DFT results

With RPBE//rev-vdW-DF2, we obtain for the H₂O + Br → HBr + OH reaction with all species adsorbed on Mo(111) (remark: not checked against measurements) a reaction energy (each species adsorbed separately) of 1.42 eV. With optB88-vdW//rev-vdW-DF2, we obtain for scission of surface-bound CCHC into surface-bound CHC and a carbon adatom on Ru(10-11) (remark: not checked against measurements) a reaction energy (each species adsorbed separately) of -0.78 eV. With r²SCAN+rVV10, we obtain for the reaction O-H* + Si(nPr)Cl3 → O-Si(nPr)Cl2* + HCl (Si(nPr)Cl3 = trichloro(propyl)silane) on amorphous SiO₂ with 4.1 OH/nm² (cell footprint 1.45 nm²) (remark: not checked against measurements; one patch of a glass that a learned potential made; the slab has a lower form) a reaction energy (from the separated reactants to the adsorbed products) of -0.98 eV, a reaction energy (from the separated reactants to the separated products) of -0.51 eV, a reaction energy (from the separated reactants to the separated products, with the surface annealed) of -0.67 eV and a desorption energy of the gaseous product of 0.48 eV.